{"formula": "tetragonal Eu2 Ir3 Pt1 Si4", "sg": "P4̄m2", "xc": "PBE", "volume per atom [A^3/atom]": 17.3}
{"formula": "Ti2NiCu", "sg": "Pmmn", "xc": "PBE", "volume per atom [A^3/atom]": 14.0}